{"formula": "m-HfO2", "case": "Lu(Hf)–Lu(Hf) pair, charge -1, spin 1/2, about C1 symmetry, nucleus: O with 1 Hf at 2.10 Å and 2 Lu at 2.23 to 2.30 Å, with the most spin", "xc": "r²SCAN on HSE06 geometries", "remark": "this charge is never the stable one", "quadrupole coupling eQVzz/h of ¹⁷O [MHz]": -12.6, "net spin on the atom (in its Voronoi cell) [electrons]": 0.695}